Simulation summary

the reaction ScCp2Cl* → Sc(cyclo[CCHCHCHCH])CpCl* + H* on Al/Sc-terminated Al3Sc(111) precovered with 10.3 Sc per nm², 2.03 nm² cell by harmonic transition-state theory on rev-vdW-DF2 (remark: this method missed its lab check on clean surfaces' barriers; the surface itself rearranges; may be too fast, as any rise to the separated fragments isn't counted) -> log₁₀ of the surface reaction probability per collision from the gas phase at 300 °C 0.0
Si (Fd-3m), interstitial Si at the 90° Shockley partial, Burgers vector 1/6⟨112⟩, line along ⟨110⟩, glide plane (111), core structure: glide set, with the single-period reconstruction, one defect per 15.4 Å of line by dielectric-dependent r²SCAN hybrid on r²SCAN geometries (remark: the same calculation in r2SCAN missed its lab check; may include the metastable core's own relaxation) -> defect–dislocation interaction energy at E_F = E_g/2 above the VBM, attraction counted as positive, charge 0 at the core and +2 in bulk 2.09 eV
amorphous In-Ga oxide (In:Ga = 1:2), Ga atom (bonded to 5 O; 3.36 Å from the defect) at an O vacancy (charge 0; the missing O was bonded to 1 In and 2 Ga; nearest metals Ga at 1.6 Å, In at 1.7 Å, Ga at 1.9 Å, Ga at 3.0 Å and Ga at 3.4 Å) by LAK on r²SCAN geometries (remark: such values missed their lab check; a learned potential made the glass) -> gallium-71 quadrupolar coupling C_Q 11.9 MHz
ZrSe2-supported ZrSSe layer (Se-Zr-S upward) in AbC BaC registry, sites lettered from the bottom, anions in capitals, strained to a common lattice by HSE06 on r²SCAN+rVV10 geometries (remark: not checked against measurements) -> theoretical VBM–CBM gap 1.08 eV
AlAs8Ga7 (F-43m, cubic), interstitial P atom, an ordered alloy by HSE06 (remark: a lower state may be missing; a charge may not be stable; this method missed its lab check on levels) -> ZPL position for hole capture by a center of charge 0 0.81 eV, lattice relaxation energy for hole capture by the 0 charge state 0.69 eV
perovskite CaTiO3 supercell of 8 formula units with 2 Ti replaced by Er and 1 O removed, lowest arrangement found, stress-free, space group P1, pseudocubic axes a ≤ b ≤ c, single domain at 0 K and fixed strain by PBEsol (remark: the same calculation in r2SCAN+rVV10 missed its lab check; the cell is polar, so this may be a frozen ferroelectric's response; r2SCAN+rVV10 overestimates undoped CaTiO3's permittivity) -> large-signal permittivity along a over ±1 MV/cm 54.2, a-axis polarisation induced by a field of 1 MV/cm in the less polarisable sense 4.28 μC/cm², energy storage density (ESD) at 1 MV/cm in the stiffer of the ±a directions 2.20 J/cm³, induced dipole moment per unit volume along a at 1 MV/cm (softer bias polarity) 5.14 μC/cm², capacitive energy density at an a-axis electric field of 1 MV/cm with the softer polarity 2.85 J/cm³
a shorted capacitor of polar (Pca21) Hf0.5Zr0.5O2 (001) between W(110) electrodes, 8 cation planes thick, ordered alloy, bcc W strained to fit the film, abrupt single-domain model, polarization counted from cubic fluorite, with Ru in place of the metal of the electrode's first plane at its top interface, at the top electrode by RPBE on r²SCAN+rVV10 geometries (remark: the same calculation in r2SCAN+rVV10 missed its lab check; an electrode reconstructed; includes any change in the interface's bonding) -> ΔΦ_B for electrons (P away from electrode − P toward electrode) -0.51 eV
beta-Ga2O3 (C2/m), Hf on Ga's site next to a vacancy of Ga, in its lowest form at each charge by HSE06 (remark: the supercell may bias an open shell's anisotropy; not checked against measurements) -> minimum principal component of the elastic dipole tensor for q = 0 (positive = expansive) 0.3 eV, intermediate eigenvalue of the elastic dipole tensor in charge state 0 (positive for lattice expansion) 3.1 eV, largest principal value of the elastic dipole tensor in charge state 0 (positive for lattice expansion) 11.2 eV
amorphous In-Ga oxide (In:Ga = 3:1), In atom (bonded to 7 O at 2.14 to 2.40 Å), defect-free, quenched sample 5 by r²SCAN with semicore states (remark: such values missed their lab check, which had only other elements; a learned potential made the glass) -> ¹¹⁵In quadrupolar coupling constant C_Q -209 MHz
NiCl2(10-14) slab with one more NiCl2 unit, reaction Ni* + 2 Cl* + 2 PEt3(g) → NiCl2(PEt3)2(g) at the added Ni atom (originally bonded to 4 Cl), 1.44 nm² cell by ωB97M-V//r²SCAN+rVV10 (remark: not checked against measurements; another spin state is close in energy) -> ΔE_overall per atom removed -1.63 eV
a-InGaZnO4 with 6.9 surface OH sites per nm², band of the bend of OH bonded to two Zn (the higher in wavenumber of 2 such; one mode per cell) at the reacting site after the step O-H* + O-WF5* → (O)2WF4* + HF (earlier: WF6 binds at O-H and loses F as HF), 1.2 nm² cell by r²SCAN+rVV10 (remark: such values missed their lab check in r2SCAN+rVV10; one small patch, and a learned potential made the glass; the product may have lower forms) -> harmonic vibrational wavenumber ν̃ 941 cm-1, harmonic frequency of the deuterated isotopologue (D replacing H) 696 cm-1
SnS2-supported HfSSe layer (Se-Hf-S upward) in AbC AcB registry, sites lettered from the bottom, anions in capitals, strained to a common lattice by rev-vdW-DF2 with spin-orbit coupling (remark: not checked against measurements) -> VBM at Γ relative to the vacuum level above -5.762 eV, layer 1 contribution to the VBM (layers counted from the bottom) 0.00 %, layer 2 contribution to the VBM (layers counted from the bottom) 100 %, conduction band edge at M with respect to the vacuum level above the slab -5.374 eV, CBM weight on layer 1 from the bottom 64 %, CBM weight on layer 2 from the bottom 36 %
single Au adatom on a clean WC(0001) slab terminated by W by transition-state theory on r²SCAN+rVV10 (remark: this method missed its lab check on barriers) -> hopping rate per path in the easiest direction at 25 °C 8.1e+06 s⁻¹, hopping rate per path in the easiest direction at 100 °C 9.3e+07 s⁻¹, hopping rate per path in the easiest direction at 250 °C 1.5e+09 s⁻¹, hopping rate per path in the easiest direction at 400 °C 7e+09 s⁻¹
α-cristobalite SiO2(101) surface with 4.9 single silanol groups per nm², surface O atom (bonded to Si, and to Sb of the adsorbate; 0.4 Å below the adsorbate-free surface's top heavy atom) beside the adsorbed product of the step O-SbI2* + H2O → O-SbI(OH)* + HI (earlier: SbI3 binds at O-H and loses I as HI), coverage 0.61 per nm² by r²SCAN ΔSCF on r²SCAN+rVV10 geometries (remark: its lab check passed, but had no case like this; the product may have lower forms) -> initial-state contribution to the O 1s core-level shift relative to the substrate peak 0.11 eV
extra Y atom in organosilicate glass (SiCOH) with CH2 as a quarter of its bridges, charge +2, Fermi level at mid-gap, mean over cells' lowest sites by r²SCAN (remark: not checked against measurements; the glass is a bond-switching model) -> solution energy relative to bulk Y 1.19 eV, formation energy with μ_Y set to the energy of an isolated Y atom -2.93 eV
adsorbed atomic Cl on Si-terminated, (112)-oriented tetragonal WSi2 predosed with O to a coverage of 12.1 × 10¹⁴ atoms/cm², 1.24 nm² cell by r²SCAN+rVV10//rev-vdW-DF2 (remark: the same calculation in rev-vdW-DF2 missed its lab check on clean surfaces; the surface itself rearranges; the layer rearranges into a higher form than its reference, and a lower one may exist; may include a further rebuilding of the surface) -> ΔE_ads (negative for stable adsorption) -3.74 eV, E_ads − E_ads(clean surface), positive if weaker 0.19 eV
bixbyite In2O3 (Ia-3), Al on In's site next to Al on In's site, charge +1, spin 1/2, on the In site with 6 O at a mean 2.18 Å and the In site with 6 O at a mean 2.19 Å, about C1 symmetry, nucleus: Al with 6 O at 1.88 to 2.13 Å, part of the defect, 1.88 Å from the atom with the most spin by PBEsol on HSE06 geometries (remark: the isotropic part lacks core polarization) -> ²⁷Al isotropic hyperfine coupling constant -21.7 MHz, ²⁷Al anisotropic hyperfine constant b (A∥ = a + 2b) 0.67 MHz
Ru(0001) (clean), band of the rock of CH3 bonded to Ga (the lower in wavenumber of 2 such; 3 modes per cell) at the reacting site after the step GaMe3 → GaMe2* + Me*, 1.0 nm² cell by r²SCAN+rVV10 (remark: such values missed their lab check in r2SCAN+rVV10; the product may have lower forms) -> intensity-weighted harmonic frequency ΣI_iω_i/ΣI_i 657 cm-1, harmonic frequency of the deuterated isotopologue (D replacing H) 495 cm-1
reaction HfHCp(NH)* → HfH(Cp)* + NH* on Hf/N-terminated HfN(100) by r²SCAN+rVV10//rev-vdW-DF2 (remark: this method puts whole depositions too far uphill) -> reaction energy E_rxn, non-interacting separate adsorbates 1.88 eV
reaction ZrCpCl3* → Zr(cyclo[CCHCHCHCH])Cl3* + H* on Al-terminated D023-ZrAl3(110) by r²SCAN+rVV10//rev-vdW-DF2 (remark: the same calculation in rev-vdW-DF2 missed its lab check; further bonds break past the saddle) -> forward barrier E_a,fwd, referenced to the adsorbed reactant 0.90 eV, apparent activation barrier, referenced to the gas-phase reactant -0.82 eV
gas-phase abstraction Ti(N(CH3)2)2Cl2 + OH → Ti(CH3NCH2)(N(CH3)2)Cl2 + H2O by PBE0-D3(BJ)//ωB97X-D3(BJ) (remark: the same calculation in ωB97M-V missed its lab check on transition metals' reaction enthalpies) -> enthalpy of reaction at 298 K -153.8 kJ/mol
In-Ga-O in the amorphous phase (In:Ga at. ratio 1:5), Ga atom (bonded to 4 O; 3.92 Å from the defect) at an O vacancy with one H 3.2 Å away (charge -1; as H on metal; the missing O was bonded to 3 Ga; the metals nearest to the vacant site are Ga at 1.6 Å, In at 1.8 Å, Ga at 2.1 Å, Ga at 3.1 Å and Ga at 3.4 Å) by LAK on r²SCAN geometries (remark: such values missed their lab check; a learned potential made the glass; metals trap two of the electrons, and in HSE06 such forms are almost never as stable as charge +1) -> gallium-71 quadrupolar coupling C_Q 9.3 MHz
the aqueous cleavage of the Si-N bond of Si(NH2)3-N(SiH3)2 (a cluster model of silicon nitride) by water (helped by acetic acid), 3 further explicit waters, etchant at 1 mol/L, associative path by ωB97M-V/C-PCM//B3LYP-D4 (remark: this method missed its lab check; no saddle was found, so a constrained structure stands in for it) -> Gibbs free energy change at 25 °C from the separated reactants to transition state 1 (Si-O bond-forming step) 40.4 kJ/mol
fluorinated α-Al2O3(0001) with 10.2×10¹⁴ F/cm², ligand transfer F* + SiBr4 → Br* + SiFBr3, which hands Br to a top Al atom (originally bonded to 2 O and 2 F), 1.37 nm² cell by rev-vdW-DF2//r²SCAN+rVV10 (remark: not checked against measurements; the starting site has a lower form) -> adsorption energy E_ads prior to reaction, with negative values for exothermic adsorption -0.26 eV, energy of the separated products relative to the separated reactants -0.28 eV, energy of reaction from the isolated reactants to the adsorbed products, without desorption -0.66 eV, energy change on desorption of the gaseous product 0.38 eV
c-boron arsenide, substitutional Y on the B site, neutral, Y relaxed off the site, like an interstitial beside a vacancy by r²SCAN + T-matrix (remark: not checked against measurements) -> first (lowest) phonon-scattering resonance frequency, from phase shifts, whether sharp or broad 2.6 THz
H interstitial in 1:1:2 (In:Ga:Zn) amorphous In-Ga-Zn oxide, 162-atom sample no. 8 by HSE06 + transition-state theory with r²SCAN prefactors (remark: a learned potential made the glass; the activation energy is too high, to judge by measurements) -> log₁₀(D / cm² s⁻¹) in charge state +1 at 100 °C -15.5, log₁₀(D / cm² s⁻¹) in charge state +1 at 200 °C -12.6, log₁₀(D / cm² s⁻¹) in charge state +1 at 300 °C -10.8, log₁₀(D / cm² s⁻¹) in charge state +1 at 400 °C -9.5
Ge-centred dangling bond with Si₂Ge back-bonds near the SiO2/Si0.5Ge0.5(001) interface with Si0.5Ge0.5 at its own relaxed lattice constant, 0.5 Å into the Si0.5Ge0.5 from interface 2, total charge +1, reaction: Ge-H → bare Ge + H in a nearby bond by r²SCAN + transition-state theory with a kT/h prefactor (remark: one path at one site in one model; the products have a lower arrangement; the same calculation in HSE06 missed its lab check) -> base-10 logarithm of the reverse rate constant (s⁻¹) including zero-point energy at 125 °C 7.0, base-10 logarithm of the reverse rate constant (s⁻¹) including zero-point energy at 400 °C 9.6
Al (aluminum) (Fm-3m, cubic), He trapped at a vacancy, He next to 12 Al, including the vacancy's formation, He taken from He gas by r²SCAN+rVV10 on rescaled r²SCAN geometries (remark: not checked against measurements) -> dissolution energy neglecting zero-point vibrations 1.93 eV, solution energy E_sol with r²SCAN ZPE 2.01 eV
Ge (Fd-3m), interstitial Na at the 30° Shockley partial, Burgers vector 1/6⟨112⟩, line along ⟨110⟩, glide plane (111), core structure: glide set, with its core atoms paired along the line, one defect per 16.1 Å of line by r²SCAN -> d_min(Na–X) in bulk, X = any neighboring atom, charge state +1 2.61 Å, Löwdin partial charge of Na in the bulk for the +1 charge state 0.76 e
a parallel bilayer of GaSe-type AlSe on SnS2 sliding from AbC AbbA to AbC BccB stacking, sites lettered from the bottom, anions in capitals, strained to a common lattice by LDA (remark: not checked against measurements; the LDA lacks long-range dispersion) -> interlayer binding energy (in AbC AbbA stacking) 9.75 meV/Å²
otherwise bare InP(110), reaction AsH2* → AsH* + H* (decomposition of an adsorbed fragment; the group's H moves to a surface P atom that is three or more bonds from its site) at two bonded surface atoms (In-AsH2 and P-H), 1.47 nm² cell by transition-state theory on ωB97M-V//r²SCAN+rVV10 (remark: r2SCAN+rVV10 missed its lab check on barriers) -> lg(k/s⁻¹) at 400 °C -0.2, lg(k/s⁻¹) at 550 °C 2.0, lg(k/s⁻¹) at 700 °C 3.5
β-Si3N4(0001) with 6.0 NH2 and 6.0 NH per nm², etch step (*N)2(*NH)Si(NH2) + HI(g) → (*N)2(*NH)SiI + NH3(g) (HI replacing NH2), 1.50 nm² cell by transition-state theory on RPBE//r²SCAN+rVV10 (remark: r2SCAN+rVV10 missed its lab check on barriers; a higher saddle may lie on the way; the saddle covers only a later part of the step; the saddle may be that of another motion) -> log10 k_ads→TS (s⁻¹) at 25 °C, adsorbed state as reactant -17.5, log10 k_ads→TS (s⁻¹) at 250 °C, adsorbed state as reactant -4.0, log10 k_ads→TS (s⁻¹) at 600 °C, adsorbed state as reactant 3.2